DFT results

* gas-phase dissociation ZnMe(NEtMe)⁻ → ZnMe + NEtMe⁻: ωB97M-V//ωB97X-D3(BJ) (remark: not checked against measurements; the ion is at best metastable) reaction energy for dissociation at 0 K 2.04 eV
* fragmentation of gaseous IrCl⁺ to Ir⁺ and neutral Cl: ωB97M-V//ωB97X-D3(BJ) (remark: not checked against measurements; a ground state's spin is unsure) reaction energy for dissociation at 0 K 3.45 eV